Computed values

[r2SCAN+rVV10] amorphous HfO2 with 6.7 OH per nm², surface O atom (bonded to Hf, and to Si of the adsorbate; accepting an H bond from O; 1.1 Å below the adsorbate-free surface's top heavy atom) beside reacted SiCl4 (split into Cl3Si (on O) and Cl (on Hf)), coverage 0.84 per nm² (remark: one small patch, and a learned potential made the glass; other products may be lower): interatomic distance between bonded O and Hf atoms = 2.12 Å, d(O–Si_ads) = 1.59 Å, accepted H-bond length (H···acceptor, O donor) = 1.67 Å